## gaseous RuS⁻, quartet, anion of: ruthenium monosulfide
ωB97X-D3(BJ) results
Ru–S interatomic distance: 2.094 Å